We ran DFT (LDA) on Ti_{Sb} (next to 2 S, 2 Se and 1 Te) in AsSb3STe2Se3 (Cm, No. 8) (substitution level 1/9) (remark: doubtful: the moment doesn't fit the electron count, so bands are partly filled on this k-mesh) and found that its net spin moment of the cell is 0.899 μB and its largest spin moment on one atom is 0.752 μB.
We ran PBE0 on In_{Si} (site 3 of 3) in TiSiC2 (P3m1, No. 156) (doped with 16.7% indium) (remark: doubtful) and found that its net spin moment of the cell is 0.000 μB and its largest spin moment on one atom is 0.000 μB.
When neutral Vac_{Sn} in rutile SnO2 (P42/mnm, No. 136) (24-atom host supercell) is calculated with DFT (LDA), the net spin moment of the cell is 3.928 μB and the largest spin moment on one atom is 0.549 μB.
When neutral Vac_{Li} (site 5 of 6) in Li6GeMoO8 (P2, No. 3) (32-atom host supercell) is calculated with SCAN (remark: doubtful), the net spin moment of the cell is 0.375 μB and the largest spin moment on one atom is 0.080 μB.